When monoclinic Hf2Fe7 (C2/m) is calculated with r2SCAN, the magnetization M is 1.74 μB per atom.
When triclinic BaSrYWO6 (P-1) is calculated with r2SCAN (remark: not an altermagnet), the maximum spin polarization of the current over all directions is 0.00 %, the maximal altermagnetic spin-splitting energy is 0.00 eV and the average altermagnetic spin splitting is 0.000 eV.
When tetragonal BeFeTe2 (112) (P-4m2) is calculated with r²SCAN+rVV10, the specific surface energy is 0.55 J/m^2.
When rhombohedral Sr2CuSi (R3m) is calculated with r2SCAN, the ρ_calc is 3.48 g/cm3, the energy above the convex hull of competing phases is 4 meV per atom, the atomisation energy per atom is 3.39 eV atom⁻¹ and the electronic density of states at the Fermi level N(E_F) is 0.70 per eV per atom.
When K2NiF4-type Ba2SnO4 is calculated with r2SCAN, the bulk modulus K is 110 GPa.
We ran r2SCAN on Ti2Ni-type Hf2Co (331) (ISPIN = 1) and found that its specific surface energy is 2.09 J/m^2.
When monoclinic Cs2Sr3I8 (C2/m) is calculated with HSE06, the computed band gap is 5.01 eV.
We ran r²SCAN+rVV10 on tetragonal CuCdGaS3 (I-42d) and found that its ρ_calc is 4.63 g/cm3, its energy above the convex hull of competing phases is 23 meV per atom and its atomisation energy per atom is 3.67 eV atom⁻¹.